1. BaAl2GeS6 (P1): r²SCAN Ba 5p orbital occupancy per atom 6.0, occupied Ba 5p band center relative to the valence band maximum -12.30 eV, Al 3p orbital occupancy per atom 1.6, Ge 4s orbital occupancy per atom 1.2, occupied Ge 4s band center relative to the valence band maximum -9.68 eV, Ge 4p orbital occupancy per atom 2.2
2. orthorhombic Al₅Sb₃Te₃ (Pmm2): r2SCAN+rVV10 electron effective mass for density of states calculations 0.77 m_0, effective conduction band density of states (300 K) 1.7e+19 cm^-3, spacing of the two lowest CBs 0.00 eV, hole effective mass 0.78 m_0, hole density-of-states effective mass 1.7 m_0, VB effective density of states at room temperature 5.7e+19 cm^-3